[r2SCAN] ZrSnTe₂S₂, two-dimensional structure (remark: doubtful: the cell and its end members may not have kept one structure): mixing energy relative to isostructural ZrSnTe₄ and ZrSnS₄ sheets = 54.20 meV/atom
[MS-B86bl] ZrSnTe₃S, two-dimensional structure (remark: doubtful: it includes the strain energy of another functional's geometry): mixing energy relative to isostructural ZrSnTe₄ and ZrSnS₄ sheets = -37.91 meV/atom